Computed values

According to harmonic transition-state theory on RPBE//rev-vdW-DF2, the reaction Ti(N(CH3)2)2* + H* → Ti(N(CH3)2)* + HN(CH3)2* on Al-terminated Al3Ti(110) (remark: the saddle is only one stage's, and another may be higher; DFT didn't follow the whole path) has a log10 of the site-normalized forward rate constant in s⁻¹ at unit coverages, 200 °C of 0.9, a log10 of the site-normalized forward rate constant in s⁻¹ at unit coverages, 300 °C of 3.2 and a log10 of the site-normalized forward rate constant in s⁻¹ at unit coverages, 400 °C of 4.8.

According to harmonic transition-state theory on RPBE//rev-vdW-DF2, the elementary step Mo(NH)Br3* → MoNBr3* + H* on β-Mo2N(001) (Mo/N termination) (remark: the program warned about an electronic state) has a log10 of the forward rate coefficient in s⁻¹ at 200 °C of 3.9, a log10 of the forward rate coefficient in s⁻¹ at 300 °C of 5.5 and a log10 of the forward rate coefficient in s⁻¹ at 400 °C of 6.6.

At the harmonic transition-state theory on rev-vdW-DF2 level, HCOOH(a) → CHOH(a) + O(a) on the Ir(111) facet (remark: this method missed its lab check on barriers) shows a log10 of the forward rate coefficient in s⁻¹ at 200 °C of 2.6, a log10 of the forward rate coefficient in s⁻¹ at 300 °C of 4.2, a log10 of the forward rate coefficient in s⁻¹ at 400 °C of 5.3, a log10 of the reverse rate constant in s⁻¹ at 300 °C, per site at unit coverages of 5.6 and a log10 of the reactive sticking probability at 300 °C of -6.2.

According to harmonic transition-state theory on rev-vdW-DF2, the reaction Rh(CH2CHCCH2)(Cp)* → Rh(Cp)* + CH2CHCCH2* on Rh(111) (remark: this method missed its lab check on barriers) has a log10 of the forward rate coefficient in s⁻¹ at 200 °C of 11.7, a log10 of the forward rate coefficient in s⁻¹ at 300 °C of 11.9, a log10 of the forward rate coefficient in s⁻¹ at 400 °C of 12.0 and a log10 of the reverse rate constant in s⁻¹ at 300 °C, per site at unit coverages of 11.7.

At the harmonic transition-state theory on rev-vdW-DF2 level, the reaction Cu(acac)2* + O* → Cu(acac)* + CH3C(O)2CHC(CH3)O* on Cu(111) (acac: acetylacetonate) (remark: this method missed its lab check on barriers; the saddle is only one stage's, and another may be higher; DFT didn't follow the whole path) shows a log10 of the site-normalized forward rate constant in s⁻¹ at unit coverages, 200 °C of 2.5, a log10 of the site-normalized forward rate constant in s⁻¹ at unit coverages, 300 °C of 3.9, a log10 of the site-normalized forward rate constant in s⁻¹ at unit coverages, 400 °C of 4.9 and a log10 of the reverse rate constant in s⁻¹ at 300 °C, per site at unit coverages of 7.8.

According to harmonic transition-state theory on RPBE//rev-vdW-DF2, the reaction AlF2* → AlF* + F* on Mo(110) has a log10 of the forward rate coefficient in s⁻¹ at 200 °C of 6.9, a log10 of the forward rate coefficient in s⁻¹ at 300 °C of 7.9, a log10 of the forward rate coefficient in s⁻¹ at 400 °C of 8.7 and a log10 of the reverse rate constant in s⁻¹ at 300 °C, per site at unit coverages of 9.9.

According to harmonic transition-state theory on optB88-vdW//rev-vdW-DF2, the reaction Ru(chd)* → Ru(cyclo[CH2CHCHCHCHCH])* + H* on Ru(0001) (chd: 1,3-cyclohexadiene) (remark: the same calculation in rev-vdW-DF2 missed its lab check on barriers; the barrier may be too low, as DFT didn't follow the whole path) has a log10 of the forward rate coefficient in s⁻¹ at 200 °C of 7.8, a log10 of the forward rate coefficient in s⁻¹ at 300 °C of 8.8, a log10 of the forward rate coefficient in s⁻¹ at 400 °C of 9.5 and a log10 of the reverse rate constant in s⁻¹ at 300 °C, per site at unit coverages of 5.6.

At the harmonic transition-state theory on rev-vdW-DF2 level, the reaction WO(Cp)* → WO* + (Cp)* on W(110) (remark: this method missed its lab check on barriers) shows a log10 of the forward rate coefficient in s⁻¹ at 200 °C of 3.7, a log10 of the forward rate coefficient in s⁻¹ at 300 °C of 5.2, a log10 of the forward rate coefficient in s⁻¹ at 400 °C of 6.2 and a log10 of the reverse rate constant in s⁻¹ at 300 °C, per site at unit coverages of 8.3.

According to harmonic transition-state theory on optB88-vdW//rev-vdW-DF2, N loss from CH2N* to give CH2* and N* on the Si-terminated (10-11) facet of hexagonal-phase MoSi2 (remark: the same calculation in rev-vdW-DF2 missed its lab check on barriers) has a log10 of the forward rate coefficient in s⁻¹ at 200 °C of 3.8, a log10 of the forward rate coefficient in s⁻¹ at 300 °C of 5.5, a log10 of the forward rate coefficient in s⁻¹ at 400 °C of 6.8 and a log10 of the reverse rate constant in s⁻¹ at 300 °C, per site at unit coverages of 3.1.

According to harmonic transition-state theory on optB88-vdW//rev-vdW-DF2, the surface reaction Al(CH3CH(CH2)CH3)Cl(ads) → Al(CH3CH(CH2)CH3)(ads) + Cl(ads) on RhAl(110) with Al/Rh termination (remark: the same calculation in rev-vdW-DF2 missed its lab check on barriers) has a log10 of the forward rate coefficient in s⁻¹ at 200 °C of 11.0, a log10 of the forward rate coefficient in s⁻¹ at 300 °C of 11.3, a log10 of the forward rate coefficient in s⁻¹ at 400 °C of 11.5 and a log10 of the reverse rate constant in s⁻¹ at 300 °C, per site at unit coverages of 11.9.

At the harmonic transition-state theory on RPBE//rev-vdW-DF2 level, CH2N(ads) → CH2(ads) + N(ads) on Si-terminated CoSi2(111) shows a log10 of the forward rate coefficient in s⁻¹ at 200 °C of -8.0, a log10 of the forward rate coefficient in s⁻¹ at 300 °C of -4.4 and a log10 of the forward rate coefficient in s⁻¹ at 400 °C of -1.9.

At the harmonic transition-state theory on RPBE//rev-vdW-DF2 level, the reaction IrH(PF3)* → Ir(PF3)* + H* on Al/Ir-terminated IrAl(110) shows a log10 of the forward rate coefficient in s⁻¹ at 200 °C of 9.6, a log10 of the forward rate coefficient in s⁻¹ at 300 °C of 10.3, a log10 of the forward rate coefficient in s⁻¹ at 400 °C of 10.8 and a log10 of the reverse rate constant in s⁻¹ at 300 °C, per site at unit coverages of 11.0.

At the harmonic transition-state theory on rev-vdW-DF2 level, C2H5* dissociation to CH3* and CH2* on the silicon-terminated (021) surface of C49-phase TiSi2 (a < c < b setting) (remark: this method missed its lab check on barriers) shows a log10 of the forward rate coefficient in s⁻¹ at 200 °C of -7.5, a log10 of the forward rate coefficient in s⁻¹ at 300 °C of -3.8, a log10 of the forward rate coefficient in s⁻¹ at 400 °C of -1.2 and a log10 of the reverse rate constant in s⁻¹ at 300 °C, per site at unit coverages of -5.0.

According to harmonic transition-state theory on optB88-vdW//rev-vdW-DF2, the reaction Me-amd* + CH3OH* → HMe-amd* + CH3O* on Ni(111) (HMe-amd: N,N'-dimethylacetamidine, Me-amd: N,N'-dimethylacetamidinate) (remark: the same calculation in rev-vdW-DF2 missed its lab check on barriers) has a log10 of the site-normalized forward rate constant in s⁻¹ at unit coverages, 200 °C of 10.0, a log10 of the site-normalized forward rate constant in s⁻¹ at unit coverages, 300 °C of 10.1, a log10 of the site-normalized forward rate constant in s⁻¹ at unit coverages, 400 °C of 10.2 and a log10 of the reverse rate constant in s⁻¹ at 300 °C, per site at unit coverages of 10.2.

According to harmonic transition-state theory on rev-vdW-DF2, cleavage of CH3NC(CH2)NCH3* into CH3NCCH2* and CH3N* on IrSi(011) terminated by Si (axis convention b < a < c) (remark: this method missed its lab check on barriers) has a log10 of the forward rate coefficient in s⁻¹ at 200 °C of 2.2, a log10 of the forward rate coefficient in s⁻¹ at 300 °C of 4.2, a log10 of the forward rate coefficient in s⁻¹ at 400 °C of 5.5 and a log10 of the reverse rate constant in s⁻¹ at 300 °C, per site at unit coverages of 5.5.

According to harmonic transition-state theory on rev-vdW-DF2, H2O* + O* → 2 OH* on the Al/Ni-terminated NiAl(110) surface (remark: this method missed its lab check on barriers) has a log10 of the site-normalized forward rate constant in s⁻¹ at unit coverages, 200 °C of 10.6, a log10 of the site-normalized forward rate constant in s⁻¹ at unit coverages, 300 °C of 10.9, a log10 of the site-normalized forward rate constant in s⁻¹ at unit coverages, 400 °C of 11.1 and a log10 of the reverse rate constant in s⁻¹ at 300 °C, per site at unit coverages of 9.6.

According to harmonic transition-state theory on rev-vdW-DF2, C2H5(a) → CH3CH(a) + H(a) on the Pt(111) facet (remark: this method missed its lab check on barriers) has a log10 of the forward rate coefficient in s⁻¹ at 200 °C of 6.2, a log10 of the forward rate coefficient in s⁻¹ at 300 °C of 7.3, a log10 of the forward rate coefficient in s⁻¹ at 400 °C of 8.1 and a log10 of the reverse rate constant in s⁻¹ at 300 °C, per site at unit coverages of 6.5.

At the harmonic transition-state theory on rev-vdW-DF2 level, CH3C(CH2)N(ads) → CH3C(CH)N(ads) + H(ads) on CoSi(100) with mixed Co/Si termination (remark: this method missed its lab check on barriers) shows a log10 of the forward rate coefficient in s⁻¹ at 200 °C of 7.5, a log10 of the forward rate coefficient in s⁻¹ at 300 °C of 8.5, a log10 of the forward rate coefficient in s⁻¹ at 400 °C of 9.2 and a log10 of the reverse rate constant in s⁻¹ at 300 °C, per site at unit coverages of 9.2.

At the harmonic transition-state theory on RPBE//rev-vdW-DF2 level, TiI4(ads) + AlCl2(ads) → AlCl2I(ads) + TiI3(ads) on Al-terminated γ-TiAl(110) (remark: may include the slab's own magnetism; an adsorbed state has a lower form, perhaps behind a barrier; DFT didn't follow the whole path) shows a log10 of the site-normalized forward rate constant in s⁻¹ at unit coverages, 200 °C of 9.0, a log10 of the site-normalized forward rate constant in s⁻¹ at unit coverages, 300 °C of 9.5 and a log10 of the site-normalized forward rate constant in s⁻¹ at unit coverages, 400 °C of 9.8.

According to harmonic transition-state theory on optB88-vdW//rev-vdW-DF2, the reaction CHC* → CH* + C* on N/Ti-terminated TiN(100) (remark: the same calculation in rev-vdW-DF2 missed its lab check on barriers) has a log10 of the forward rate coefficient in s⁻¹ at 200 °C of -10.7, a log10 of the forward rate coefficient in s⁻¹ at 300 °C of -6.8, a log10 of the forward rate coefficient in s⁻¹ at 400 °C of -4.1 and a log10 of the reverse rate constant in s⁻¹ at 300 °C, per site at unit coverages of 9.2.

At the harmonic transition-state theory on RPBE//rev-vdW-DF2 level, the cleavage of adsorbed SiCl3OCH(CH2N(CH3)2)(CH3) into surface-bound 1-dimethylamino-2-propoxide and SiCl3 on the silicon-terminated (111) face of NiSi2 (dmap: 1-dimethylamino-2-propoxide) (remark: a lower path, on which other bonds change too, may exist; only an estimate, as no saddle converged; the reactant is unbound in this method, so this means little) shows a log10 of the forward rate coefficient in s⁻¹ at 200 °C of -10.4, a log10 of the forward rate coefficient in s⁻¹ at 300 °C of -6.4 and a log10 of the forward rate coefficient in s⁻¹ at 400 °C of -3.6.

According to harmonic transition-state theory on rev-vdW-DF2, the reaction BN* → B* + N* on Al-terminated Al3Ta(110) (remark: this method missed its lab check on barriers) has a log10 of the forward rate coefficient in s⁻¹ at 200 °C of -6.9, a log10 of the forward rate coefficient in s⁻¹ at 300 °C of -3.4, a log10 of the forward rate coefficient in s⁻¹ at 400 °C of -1.0 and a log10 of the reverse rate constant in s⁻¹ at 300 °C, per site at unit coverages of 9.1.

According to harmonic transition-state theory on r²SCAN+rVV10//rev-vdW-DF2, the reaction CHCHCHC* → CHCHC* + CH* on Al/Sc-terminated Al3Sc(111) (remark: the same calculation in rev-vdW-DF2 missed its lab check on barriers; a much lower path may exist) has a log10 of the forward rate coefficient in s⁻¹ at 200 °C of -2.2, a log10 of the forward rate coefficient in s⁻¹ at 300 °C of 0.5, a log10 of the forward rate coefficient in s⁻¹ at 400 °C of 2.4 and a log10 of the reverse rate constant in s⁻¹ at 300 °C, per site at unit coverages of 4.0.

According to harmonic transition-state theory on r²SCAN+rVV10//rev-vdW-DF2, CH3CHCH(a) → CH3CHC(a) + H(a) on the Co(0001) facet (remark: the same calculation in rev-vdW-DF2 missed its lab check on barriers) has a log10 of the forward rate coefficient in s⁻¹ at 200 °C of 9.6, a log10 of the forward rate coefficient in s⁻¹ at 300 °C of 10.2, a log10 of the forward rate coefficient in s⁻¹ at 400 °C of 10.7 and a log10 of the reverse rate constant in s⁻¹ at 300 °C, per site at unit coverages of 7.9.